Within SevenNet-0 (machine-learned potential), Pb2CdF6 (space group I4/mmm, #139) is found to have a lowest q = 0 optical phonon frequency ν_opt (minus sign if imaginary) of -83.18 cm^-1.
Within PET-MAD-S 1.6 (machine-learned potential), fluorite calcium difluoride is found to have a lowest q = 0 optical phonon frequency ν_opt (minus sign if imaginary) of 244.7 cm^-1.
ordered InCl0.5I0.5 (space group P4/mmm, #123) was studied in MACE-MPA-0 (machine-learned potential), where its lowest q = 0 optical phonon frequency ν_opt (minus sign if imaginary) equals -60.56 cm^-1.
Within DFT (r2SCAN), VZn3 (space group Pm-3m, #221) is found to have a lowest q = 0 optical phonon frequency ν_opt (minus sign if imaginary) of 159.3 cm^-1.